| Formula | Case | Method | Remark | Result |
|---|---|---|---|---|
| Al–N bond cleavage by aqueous HF in [Al(OH)3–NH2]⁻ (a cluster model of AlN in alkaline solution) | 3 extra explicit H2O, [etchant] = 1 M, incoming ligand coordinates to the metal first | r2SCAN-D4/SMD//B3LYP-D4 | this method missed its lab check; the metal has fewer neighbors than in many solids, so may react far more easily than its film; the metal may hold too few waters; ωB97M-V's barriers on metals are below measured ones | ΔG‡ at 25 °C (maximum rise in G from the reactants or any prior minimum) 13.4 kJ/mol; base-10 logarithm of the per-bond Eyring rate in s⁻¹ at 25 °C and an etchant concentration of 1 mol L⁻¹ 10.4 |
| acidic Si–O hydrolysis (cluster: Si(OH)2F-OSiH3, model for: SiO2, etchant: aq. H3O⁺) | 4 added explicit waters, c(etchant) = 1 mol/L, along the associative path | ωB97M-V/SMD//B3LYP-D4 | this method missed its lab check; probably too high, as the hydronium must stay beside the bond | ΔG‡ at 25 °C (maximum rise in G from the reactants or any prior minimum) 71.2 kJ/mol; base-10 logarithm of the per-bond Eyring rate in s⁻¹ at 25 °C and an etchant concentration of 1 mol L⁻¹ 0.3; common logarithm of the per-bond second-order rate constant k_2 in L mol⁻¹ s⁻¹ (Eyring theory, 25 °C, infinite dilution) 0.3 |
| Si-Cl bond cleavage in Si(SiH3)3-Cl (cluster model of halogen-etched Si) by aqueous HF2⁻ | 3 extra explicit H2O, [etchant] = 1 M, direct route, no adduct | PBE0-D3(BJ)/SMD//B3LYP-D4 | this method missed its lab check; rough, as its top isn't a saddle | Gibbs free energy of activation ΔG‡ at 25 °C for the greatest climb from the reactants or any previously reached minimum (whether or not on the path) 61.6 kJ/mol; base-10 logarithm of the per-bond Eyring rate in s⁻¹ at 25 °C and an etchant concentration of 1 mol L⁻¹ 2.0 |
| rupture of the Sn–O linkage of Sn(OH)3–OSi(OH)3 (a molecular model of tin silicate) on reaction with HCl in water | pathway with the new ligand coordinating to the metal first, 3 additional explicit waters, preformed etchant complex at 1 mol/L | PBE0-D3(BJ)/SMD//B3LYP-D4 | this method missed its lab check; the metal has fewer neighbors than in many solids, so may react far more easily than its film; the metal may hold too few waters; ωB97M-V's barriers on metals are below measured ones; forms with a further bridge, which can be much lower, were left out | ΔG‡ at 25 °C (maximum rise in G from the reactants or any prior minimum) 43.6 kJ/mol; log10 of the per-bond transition state theory rate in s⁻¹ at 25 °C with 1 M preformed etchant complex 5.1 |
| rupture of the Si–N bond of Si(OH)3-N(SiH3)2 (a molecular model of silicon nitride) by the OH⁻ anion together with the N(CH3)4⁺ cation in water | 1 M pre-complexed etchant, +3 explicit H2O, associative route | LC-ωPBE-D3(BJ)/SMD//B3LYP-D4 | this method missed its lab check; ωB97M-V's Si-N barriers are far below those from measured etch rates | ΔG‡ at 25 °C (maximum rise in G from the reactants or any prior minimum) 67.7 kJ/mol; log10 of the per-bond transition state theory rate in s⁻¹ at 25 °C with 1 M preformed etchant complex 0.9 |
| aqueous cleavage of the Si-O bond of Si(OH)2-O in the ring Si(OH)2O(SiH2O)3 (a cluster model of SiO2) by water | +3 explicit H2O, pure H2O, associative | r2SCAN-D4/SMD//B3LYP-D4 | this method missed its lab check | ΔG‡ at 25 °C (maximum rise in G from the reactants or any prior minimum) 76.1 kJ/mol; log10(k_Eyring/s⁻¹) per bond at 25 °C in pure water -0.5 |
| the aqueous cleavage of the Si-C bond of SiF3-CH3 (a cluster model of a low-k organosilicate) by F⁻ with NH4⁺ | 3 further explicit waters, etchant at 1 mol/L, its parts already together, associative path | DLPNO-CCSD(T)/CBS//B3LYP-D4 plus ωB97M-V/SMD solvation | this method missed its lab check | ΔG‡ at 25 °C (maximum rise in G from the reactants or any prior minimum) 136.2 kJ/mol; log10 of the per-bond transition state theory rate in s⁻¹ at 25 °C with 1 M preformed etchant complex -11.1 |
| aqueous cleavage of the Si-O bond of Si(OH)2(O⁻)-OSiH3 (a cluster model of SiO2 in an alkali) by HF | 3 added explicit waters, c(etchant) = 1 mol/L, along the associative path | PBE0-D3(BJ)/SMD//B3LYP-D4 | this method missed its lab check | ΔG‡ at 25 °C (maximum rise in G from the reactants or any prior minimum) 49.3 kJ/mol; base-10 logarithm of the per-bond Eyring rate in s⁻¹ at 25 °C and an etchant concentration of 1 mol L⁻¹ 4.2 |
| aqueous cleavage of the Sn-O bond of Sn(OH)3-OZn(OH)(H2O)2 (a cluster model of an oxide of In, Ga, Zn or Sn, such as IGZO or ITO) by HCl | pathway with the new ligand coordinating to the metal first, 3 additional explicit waters, preformed etchant complex at 1 mol/L | ωB97M-V/C-PCM//B3LYP-D4 | this method missed its lab check; the metal has fewer neighbors than in many solids, so may react far more easily than its film; the metal may hold too few waters; ωB97M-V's barriers on metals are below measured ones; forms with a further bridge, which can be much lower, were left out | ΔG‡ at 25 °C (maximum rise in G from the reactants or any prior minimum) 64.4 kJ/mol; log10 of the per-bond transition state theory rate in s⁻¹ at 25 °C with 1 M preformed etchant complex 1.5 |
| NH3-facilitated water attack on cluster-modeled SiGe (Ge(SiH3)(OH)2-SiH3) with Ge-Si bond rupture in an aqueous medium | 3 extra explicit H2O, [etchant] = 1 M, direct, adduct-free alternative to the lowest pathway found | PBE0-D3(BJ)/SMD//B3LYP-D4 | this method missed its lab check; ωB97M-V's barriers for Ge and SiGe are far above those from measured etch rates | ΔG‡ at 25 °C (maximum rise in G from the reactants or any prior minimum) 103.3 kJ/mol |
| the aqueous cleavage of the Ge-Si bond of GeH3-SiH3 (a cluster model of SiGe) by F⁻ | 3 further explicit waters, etchant at 1 mol/L, an alternative to the lowest path found, direct path with no adduct | ωB97M-V/C-PCM//B3LYP-D4 | this method missed its lab check; ωB97M-V's barriers for Ge and SiGe are far above those from measured etch rates | ΔG‡ at 25 °C (maximum rise in G from the reactants or any prior minimum) 179.2 kJ/mol |
| Si–O bond cleavage in Si(OSiH3)2F-OSiH3 (SiO2 cluster model) by HF with H3PO4 in aqueous solution | 1 M pre-complexed etchant, +3 explicit H2O, associative route | LC-ωPBE-D3(BJ)/SMD//B3LYP-D4 | this method missed its lab check | ΔG‡ at 25 °C (maximum rise in G from the reactants or any prior minimum) 62.5 kJ/mol; log10 of the per-bond transition state theory rate in s⁻¹ at 25 °C with 1 M preformed etchant complex 1.9 |
| cleavage of the Ge–H bond in the germanium cluster model Ge(GeH3)2(OH)–H by HF in aqueous solution | explicit solvation by 3 further H2O, 1 mol dm⁻³ etchant, associative mechanism as an alternative to the lowest route found | r2SCAN-D4/SMD//B3LYP-D4 | this method missed its lab check; ωB97M-V's barriers for Ge and SiGe are far above those from measured etch rates | ΔG‡ at 25 °C (maximum rise in G from the reactants or any prior minimum) 107.0 kJ/mol |
| the aqueous cleavage of the Si-N bond of Si(OH)3-NH2 (a cluster model of silicon nitride) by water (helped by NH3) | 3 further explicit waters, etchant at 1 mol/L, associative path | r2SCAN-D4/SMD//B3LYP-D4 | this method missed its lab check; ωB97M-V's Si-N barriers are far below those from measured etch rates | ΔG‡ at 25 °C (maximum rise in G from the reactants or any prior minimum) 34.6 kJ/mol; base-10 logarithm of the per-bond Eyring rate in s⁻¹ at 25 °C and an etchant concentration of 1 mol L⁻¹ 6.7 |
| NH3-facilitated water attack on cluster-modeled SiO2 (Si(OSiH3)(OH)2-OSiH3) with Si-O bond rupture in an aqueous medium | 3 added explicit waters, c(etchant) = 1 mol/L, along the associative path | ωB97M-V/C-PCM//B3LYP-D4 | this method missed its lab check | ΔG‡ at 25 °C (maximum rise in G from the reactants or any prior minimum) 70.3 kJ/mol; base-10 logarithm of the per-bond Eyring rate in s⁻¹ at 25 °C and an etchant concentration of 1 mol L⁻¹ 0.5 |
| Ga–N bond cleavage in Ga(OH)2(H2O)-NHGa(OH)2(H2O) (a cluster model of GaN) by HCl in aqueous solution | pathway with the new ligand coordinating to the metal first, 3 additional explicit waters, preformed etchant complex at 1 mol/L | ωB97M-V/C-PCM//B3LYP-D4 | this method missed its lab check; the metal has fewer neighbors than in many solids, so may react far more easily than its film; the metal may hold too few waters; ωB97M-V's barriers on metals are below measured ones; forms with a further bridge, which can be much lower, were left out | ΔG‡ at 25 °C (maximum rise in G from the reactants or any prior minimum) 37.3 kJ/mol; log10 of the per-bond transition state theory rate in s⁻¹ at 25 °C with 1 M preformed etchant complex 6.3 |
| aqueous reaction of the HF2⁻ ion with Hf(OH)3–OSi(OH)3 (a molecular model of hafnium silicate) to cleave the Hf–O linkage | 3 extra explicit H2O, [etchant] = 1 M, incoming ligand coordinates to the metal first | ωB97M-V/SMD//B3LYP-D4 | this method missed its lab check; rough, as its top isn't a saddle; the metal has fewer neighbors than in many solids, so may react far more easily than its film; the metal may hold too few waters; ωB97M-V's barriers on metals are below measured ones; forms with a further bridge, which can be much lower, were left out | ΔG‡ at 25 °C (maximum rise in G from the reactants or any prior minimum) 61.4 kJ/mol; base-10 logarithm of the per-bond Eyring rate in s⁻¹ at 25 °C and an etchant concentration of 1 mol L⁻¹ 2.0 |
| the aqueous oxidation of the Si-H bond of SiH2F-H by HO2⁻ | 3 further explicit waters, etchant at 1 mol/L, multistep oxidation | ωB97M-V/SMD//B3LYP-D4 | this method missed its lab check; probably too high, as this functional overestimates saddles with a long O-O bond | ΔG‡ at 25 °C (maximum rise in G from the reactants or any prior minimum) 73.0 kJ/mol; base-10 logarithm of the per-bond Eyring rate in s⁻¹ at 25 °C and an etchant concentration of 1 mol L⁻¹ 0.0; common logarithm of the per-bond second-order rate constant k_2 in L mol⁻¹ s⁻¹ (Eyring theory, 25 °C, infinite dilution) 6.3 |
| aqueous cleavage of the Sn-O bond of Sn(OH)3-OGa(OH)2(H2O) (a cluster model of an oxide of In, Ga, Zn or Sn, such as IGZO or ITO) by H3PO4 | 3 additional explicit water molecules, 1 M etchant, alternative to the lowest pathway found, incoming group binds to the metal first | ωB97M-V/SMD//B3LYP-D4 | this method missed its lab check; the metal has fewer neighbors than in many solids, so may react far more easily than its film; the metal may hold too few waters; ωB97M-V's barriers on metals are below measured ones; forms with a further bridge, which can be much lower, were left out | ΔG‡ at 25 °C (maximum rise in G from the reactants or any prior minimum) 60.9 kJ/mol |
| the aqueous oxidation of the Ge-Si bond of GeH2(SiH3)-SiH3 (a cluster model of SiGe) by H2SO5 | 3 further explicit waters, etchant at 1 mol/L, its parts already together, one-step oxidation | ωB97M-V/SMD//B3LYP-D4 | this method missed its lab check; ωB97M-V's barriers for Ge and SiGe are far above those from measured etch rates | ΔG‡ at 25 °C (maximum rise in G from the reactants or any prior minimum) 130.4 kJ/mol; log10 of the per-bond transition state theory rate in s⁻¹ at 25 °C with 1 M preformed etchant complex -10.1 |
| Si(CH3)(OH)2–OSi(OH)3 + H3O⁺(aq) (Si–O acid hydrolysis, low-k OSG cluster model) | 3 added explicit waters, c(etchant) = 1 mol/L, along the associative path | r2SCAN-D4/SMD//B3LYP-D4 | this method missed its lab check; probably too high, as the hydronium must stay beside the bond | ΔG‡ at 25 °C (maximum rise in G from the reactants or any prior minimum) 97.1 kJ/mol; base-10 logarithm of the per-bond Eyring rate in s⁻¹ at 25 °C and an etchant concentration of 1 mol L⁻¹ -4.2 |
| the aqueous cleavage of the Si-Si bond of Si(OH)3-SiH3 (a cluster model of silicon) by OH⁻ | 6 further explicit waters, etchant at 1 mol/L, an alternative to the lowest path found, associative path | LC-ωPBE-D3(BJ)/SMD//B3LYP-D4 | this method missed its lab check | ΔG‡ at 25 °C (maximum rise in G from the reactants or any prior minimum) 57.8 kJ/mol |
| Nb–O bond cleavage in NbO(OH)2-ONbO(OH)2 (a cluster model of Nb2O5) by HCl in aqueous solution | pathway with the new ligand coordinating to the metal first, 3 additional explicit waters, preformed etchant complex at 1 mol/L | r2SCAN-D4/SMD//B3LYP-D4 | this method missed its lab check; the metal has fewer neighbors than in many solids, so may react far more easily than its film; the metal may hold too few waters; ωB97M-V's barriers on metals are below measured ones; forms with a further bridge, which can be much lower, were left out | ΔG‡ at 25 °C (maximum rise in G from the reactants or any prior minimum) 51.5 kJ/mol; log10 of the per-bond transition state theory rate in s⁻¹ at 25 °C with 1 M preformed etchant complex 3.8 |
| aqueous cleavage of the Si-C bond of Si(OH)3-CH=CH2 (a cluster model of a low-k film, as made or after a plasma) by HF | 3 added explicit waters, c(etchant) = 1 mol/L, along the associative path | LC-ωPBE-D3(BJ)/SMD//B3LYP-D4 | this method missed its lab check | ΔG‡ at 25 °C (maximum rise in G from the reactants or any prior minimum) 140.7 kJ/mol; base-10 logarithm of the per-bond Eyring rate in s⁻¹ at 25 °C and an etchant concentration of 1 mol L⁻¹ -11.9 |